r²SCAN+rVV10 gives CaAgBi (No. 189) an Ag–Bi nearest-neighbor distance of 2.94 Å and a Ca–Bi nearest-neighbor distance of 3.22 Å.
DFT-r2SCAN gives CaIrGa3Al (No. 51) an Ir–Al nearest-neighbor distance of 2.36 Å, an Ir–Ga nearest-neighbor distance of 2.62 Å and a Ca–Ir nearest-neighbor distance of 2.93 Å.
DFT-r2SCAN predicts that Ag6AuGa (P4/mmm) has an Ag–Ga nearest-neighbor distance of 2.86 Å, a dNN(Ag–Ag) of 2.88 Å and an Ag–Au nearest-neighbor distance of 2.90 Å.
DFT-r2SCAN gives RbTaWO6 (No. 46) a W–O nearest-neighbor distance of 1.77 Å, a Ta–O nearest-neighbor distance of 1.96 Å and a Rb–O nearest-neighbor distance of 2.96 Å.
r²SCAN+U predicts that CeYbSi2O7 (No. 5) has a Si–O nearest-neighbor distance of 1.62 Å, an Yb–O nearest-neighbor distance of 2.25 Å and a Ce–O nearest-neighbor distance of 2.32 Å.
DFT-r2SCAN gives taaffeite (Mg3BeAl8O16) a Be–O nearest-neighbor distance of 1.56 Å, an Al–O nearest-neighbor distance of 1.87 Å and a Mg–O nearest-neighbor distance of 1.90 Å.
r²SCAN+U predicts that Ba2Co4O7Cl (No. 2) has a Co–O nearest-neighbor distance of 1.86 Å, a Ba–O nearest-neighbor distance of 2.54 Å and a Ba–Cl nearest-neighbor distance of 3.20 Å.
DFT-r2SCAN predicts that La6Pt13In4 (Im-3m) has a Pt–In nearest-neighbor distance of 2.71 Å and a La–Pt nearest-neighbor distance of 3.01 Å.
r²SCAN+U gives MnVAsO6 (No. 163) an As–O nearest-neighbor distance of 1.83 Å, a V–O nearest-neighbor distance of 1.87 Å and a Mn–O nearest-neighbor distance of 2.20 Å.
r²SCAN+rVV10 predicts that RbKNaBi (No. 186) has a Na–Bi nearest-neighbor distance of 3.31 Å and a Rb–K nearest-neighbor distance of 3.75 Å.
r²SCAN+rVV10 gives K3La2BiTe6 (No. 12) a Bi–Te nearest-neighbor distance of 3.17 Å, a La–Te nearest-neighbor distance of 3.23 Å and a K–Te nearest-neighbor distance of 3.50 Å.
r²SCAN+U gives ZnMn11O16 (No. 21) a Mn–O nearest-neighbor distance of 1.92 Å and a Zn–O nearest-neighbor distance of 1.98 Å.